compound & case & theory & remark & result \\
\hline
non-crystalline In–Ga–Zn oxide with [In]:[Ga]:[Zn] = 4:2:3 & Zn atom (bonded to 4 O; 2.28 Å from the defect) at interstitial H (charge -1; as a hydroxyl; nearest metals Zn at 2.3 Å, Ga at 2.3 Å, Zn at 2.6 Å, Zn at 2.7 Å and In at 2.7 Å) & LAK on r2SCAN geometries & such values missed their lab check; a learned potential made the glass; metals trap two of the electrons, and in HSE06 such forms are almost never as stable as charge +1 & ⁶⁷Zn quadrupole coupling C_Q (eQV_zz/h) 31.7 MHz \\
amorphous InGaZnO4 of low density (5.53 g/cm³) & Zn atom (bonded to 4 O; 3.90 Å from the defect) at an O vacancy (charge 0; the missing O was bonded to 2 In and 1 Ga; nearest metals Ga at 1.2 Å, In at 1.8 Å, In at 2.6 Å, Ga at 3.3 Å and Zn at 3.6 Å) & HSE06 on r2SCAN geometries & such values missed their lab check; a learned potential made the glass & ⁶⁷Zn quadrupole coupling C_Q (eQV_zz/h) 14.7 MHz \\
non-crystalline In–Ga–Zn oxide with [In]:[Ga]:[Zn] = 5:1:3 & Zn atom (bonded to 4 O at 1.97 to 2.02 Å), defect-free, quenched sample 3 & r²SCAN & such values missed their lab check; a learned potential made the glass; the sign means little, as η is near 1 & ⁶⁷Zn quadrupole coupling C_Q (eQV_zz/h) -12.3 MHz; electric field gradient asymmetry parameter 0.93 \\
non-crystalline In–Ga–Zn oxide with [In]:[Ga]:[Zn] = 2:1:3 & Zn atom (bonded to 4 O; 3.91 Å from the defect) at an O vacancy (charge 0; the missing O was bonded to 1 In, 2 Ga and 1 Zn; nearest metals Ga at 1.5 Å, In at 1.9 Å, Zn at 2.0 Å, Ga at 2.4 Å and In at 3.2 Å) & r²SCAN & such values missed their lab check; a learned potential made the glass & ⁶⁷Zn quadrupole coupling C_Q (eQV_zz/h) -29.5 MHz; electric field gradient asymmetry parameter 0.83 \\
non-crystalline In–Ga–Zn oxide with [In]:[Ga]:[Zn] = 1:3:2 & Zn atom (bonded to 4 O at 1.87 to 2.04 Å), defect-free, quenched sample 5 & HSE06 on r2SCAN geometries & such values missed their lab check; a learned potential made the glass & ⁶⁷Zn quadrupole coupling C_Q (eQV_zz/h) 26.9 MHz \\
non-crystalline In–Ga–Zn oxide with [In]:[Ga]:[Zn] = 1:1:4 & Zn atom (bonded to 4 O; 3.49 Å from the defect) at an O vacancy (charge +2; the missing O was bonded to 2 Ga and 1 Zn; nearest metals Zn at 2.6 Å, Ga at 3.0 Å, Zn at 3.1 Å, Ga at 3.1 Å and In at 3.1 Å) & r²SCAN & such values missed their lab check; a learned potential made the glass; includes a lasting rearrangement of the glass & ⁶⁷Zn quadrupole coupling C_Q (eQV_zz/h) 25.6 MHz; electric field gradient asymmetry parameter 0.38 \\
amorphous In-Zn oxide (In:Zn = 1:3) & Zn atom (bonded to 4 O and 1 H; to 4 O without the defect; 1.74 Å from the defect) at interstitial H (charge -1; as H on metal; nearest metals Zn at 1.7 Å, Zn at 1.7 Å, Zn at 2.9 Å, In at 2.9 Å and Zn at 3.1 Å) & HSE06 on r2SCAN geometries & such values missed their lab check; a learned potential made the glass; usually not the lowest form at this charge & ⁶⁷Zn quadrupole coupling C_Q (eQV_zz/h) 24.9 MHz \\
amorphous gallium zinc oxide with an atomic Ga:Zn ratio of 1:2 & Zn atom (bonded to 4 O; 3.41 Å from the defect) at an O vacancy (charge +2; the missing O was bonded to 4 Zn; nearest metals Zn at 2.1 Å, Zn at 2.4 Å, Zn at 2.5 Å, Zn at 2.9 Å and Ga at 3.0 Å) & LAK on r2SCAN geometries & such values missed their lab check; a learned potential made the glass; includes a lasting rearrangement of the glass & ⁶⁷Zn quadrupole coupling C_Q (eQV_zz/h) 18.5 MHz \\
amorphous gallium zinc oxide with an atomic Ga:Zn ratio of 1:5 & Zn atom (bonded to 4 O; 2.68 Å from the defect) at interstitial H (charge +1; as a hydroxyl; nearest metals Zn at 2.3 Å, Zn at 2.4 Å, Zn at 2.5 Å, Zn at 2.7 Å and Zn at 2.7 Å) & r²SCAN & such values missed their lab check; a learned potential made the glass; includes a lasting rearrangement of the glass & ⁶⁷Zn quadrupole coupling C_Q (eQV_zz/h) 30.0 MHz; electric field gradient asymmetry parameter 0.30 \\
amorphous indium zinc oxide with an atomic In:Zn ratio of 1:1 & Zn atom (bonded to 4 O; 2.78 Å from the defect) at interstitial H (charge -1; as H on metal; nearest metals Zn at 1.7 Å, In at 1.8 Å, Zn at 2.7 Å, Zn at 2.8 Å and Zn at 2.8 Å) & r²SCAN & such values missed their lab check; a learned potential made the glass; usually not the lowest form at this charge & ⁶⁷Zn quadrupole coupling C_Q (eQV_zz/h) 22.6 MHz; electric field gradient asymmetry parameter 0.70 \\
amorphous gallium zinc oxide with an atomic Ga:Zn ratio of 1:1 & Zn atom (bonded to 4 O at 1.91 to 2.06 Å), defect-free, quenched sample 2 & r2SCAN with semicore states & such values missed their lab check; a learned potential made the glass; the sign means little, as η is near 1 & ⁶⁷Zn quadrupole coupling C_Q (eQV_zz/h) -22.8 MHz \\
amorphous gallium zinc oxide with an atomic Ga:Zn ratio of 2:1 & Zn atom (bonded to 4 O at 1.88 to 2.02 Å), defect-free, quenched sample 1 & HSE06 on r2SCAN geometries & such values missed their lab check; a learned potential made the glass & ⁶⁷Zn quadrupole coupling C_Q (eQV_zz/h) -22.8 MHz \\
non-crystalline In–Ga–Zn oxide with [In]:[Ga]:[Zn] = 3:1:2 & Zn atom (bonded to 4 O at 1.93 to 2.12 Å), defect-free, quenched sample 5 & r2SCAN with semicore states & such values missed their lab check; a learned potential made the glass & ⁶⁷Zn quadrupole coupling C_Q (eQV_zz/h) -22.3 MHz \\
non-crystalline In–Ga–Zn oxide with [In]:[Ga]:[Zn] = 1:1:2 & Zn atom (bonded to 4 O at 1.90 to 2.07 Å), defect-free, quenched sample 2 & HSE06 on r2SCAN geometries & such values missed their lab check; a learned potential made the glass & ⁶⁷Zn quadrupole coupling C_Q (eQV_zz/h) -20.9 MHz \\
non-crystalline In–Ga–Zn oxide with [In]:[Ga]:[Zn] = 5:1:6 & Zn atom (bonded to 4 O; 2.70 Å from the defect) at interstitial H (charge -1; as a hydroxyl; nearest metals In at 2.6 Å, Zn at 2.6 Å, In at 2.7 Å, Zn at 2.7 Å and In at 2.8 Å) & r²SCAN & such values missed their lab check; a learned potential made the glass; the structure isn't a minimum in HSE06; it may ionize in a larger cell; metals trap two of the electrons, and in HSE06 such forms are almost never as stable as charge +1 & ⁶⁷Zn quadrupole coupling C_Q (eQV_zz/h) 39.8 MHz; electric field gradient asymmetry parameter 0.14 \\
amorphous In-Ga-Zn oxide (In:Ga:Zn = 2:1:1) & Zn atom (bonded to 4 O at 1.89 to 2.16 Å), defect-free, quenched sample 2 & r2SCAN with semicore states & such values missed their lab check; a learned potential made the glass & ⁶⁷Zn quadrupole coupling C_Q (eQV_zz/h) 32.4 MHz \\
non-crystalline In–Ga–Zn oxide with [In]:[Ga]:[Zn] = 4:1:1 & Zn atom (bonded to 4 O; 3.80 Å from the defect) at an O vacancy holding one H (charge -1; as H on metal; the missing O was bonded to 3 In and 1 Ga; nearest metals In at 2.2 Å, In at 2.2 Å, Ga at 2.6 Å, In at 2.9 Å and In at 3.0 Å) & LAK on r2SCAN geometries & such values missed their lab check; a learned potential made the glass; metals trap two of the electrons, and in HSE06 such forms are almost never as stable as charge +1; includes a lasting rearrangement of the glass & ⁶⁷Zn quadrupole coupling C_Q (eQV_zz/h) 29.6 MHz \\
amorphous In-Zn oxide (In:Zn = 1:2) & Zn atom (bonded to 3 O; to 4 O without the defect; 2.04 Å from the defect) at an O vacancy (charge 0; the missing O was bonded to 1 In and 3 Zn; nearest metals In at 1.9 Å, Zn at 2.0 Å, Zn at 2.5 Å, Zn at 2.6 Å and Zn at 3.3 Å) & LAK on r2SCAN geometries & such values missed their lab check; a learned potential made the glass; the structure isn't a minimum in HSE06; includes a lasting rearrangement of the glass & ⁶⁷Zn quadrupole coupling C_Q (eQV_zz/h) -7.8 MHz \\
non-crystalline In–Ga–Zn oxide with [In]:[Ga]:[Zn] = 1:3:6 & Zn atom (bonded to 4 O; 3.07 Å from the defect) at interstitial H (charge +1; as a hydroxyl; nearest metals Zn at 2.4 Å, Zn at 2.5 Å, Zn at 2.7 Å, Ga at 2.9 Å and In at 2.9 Å) & r²SCAN & such values missed their lab check; a learned potential made the glass & ⁶⁷Zn quadrupole coupling C_Q (eQV_zz/h) 25.9 MHz; electric field gradient asymmetry parameter 0.88 \\